DFT results

| crystal | symmetry | method | width of hyperbolic range [eV] | mean interband ε2 from 800 to 2500 nm |
|---|---|---|---|---|
| Al3La2Sn3 | Pmmm | r²SCAN | 0.00 | 49 |
| La2PdPt3Sn2 | P3m1 | r²SCAN | 0.00 | 20 |
| In2IrZr | Cmcm | r²SCAN | 0.00 | 34 |
| AuCMn2 | R-3m | r²SCAN | 0.00 | 60 |
| Ba2Au4In2Al | I4/mmm | r²SCAN | 0.00 | 31 |
| MgPtIn | P-62m | r²SCAN | 0.00 | 40 |
| InNb6Te8 | P-6 | r²SCAN | 0.32 | 9.4 |
| Al4GaPd2 | R-3m | r²SCAN | 0.00 | 34 |
| BCo3 | Cmcm | r²SCAN | 0.00 | 40 |
| PdPtRhSb | P4/nmm | r²SCAN | 0.00 | 33 |
| AuOZr2 | Cmcm | r²SCAN | 0.00 | 36 |
| AlCuNi2 | Cmmm | r²SCAN | 0.00 | 32 |
| AuCa2CoN | P4/mmm | r²SCAN | 0.00 | 18 |
| CoAuSb2 | P-3m1 | r²SCAN | 0.00 | 31 |
| AuMg2Pd4Te | R-3m | r²SCAN | 0.00 | 31 |
| Ca3Cu4Ge4 | Immm | r²SCAN | 0.00 | 26 |
| Ca3Pt7Zn2 | R-3m | r²SCAN | 0.00 | 44 |
| Ge3Mg3Pt2 | Cmcm | r²SCAN | 0.00 | 34 |
| In3MgY4 | I4/mmm | r²SCAN | 0.00 | 25 |
| IrY3Zn3 | C2/m | r²SCAN | 0.00 | 38 |
| As3MgPd4Sr2 | P-4m2 | r²SCAN | 0.00 | 26 |
| LaMgGa2Al2 | P-3m1 | r²SCAN | 0.00 | 55 |
| YPd2Al4 | Pnma | r²SCAN | 0.00 | 36 |
| Al3Au4Cu | I4/mmm | r²SCAN | 0.00 | 40 |
| Mg2PtAu | P4/mmm | r²SCAN | 0.00 | 40 |
| Mg2SnZn | P4/mmm | r²SCAN | 0.02 | 23 |
| GeRhSi2Sr | I4mm | r²SCAN | 0.00 | 50 |
| Al2AuBa | R3m | r²SCAN | 0.00 | 27 |
| La3SbSe2 | Immm | r2SCAN+rVV10 | 0.00 | 1.9 |
| LaMg4Zn8 | I4/mmm | r²SCAN | 0.00 | 62 |
| AgAu3Pd3 | P6_3/m | r²SCAN | 0.00 | 38 |
| MgPd3Al3 | R-3m | r²SCAN | 0.00 | 16 |